Simulation summary

Q: What does r2SCAN give for MoSi2-type Hf₂Cu?
A: The phonon-limited resistivity at 300 K is 31.0 μΩ cm.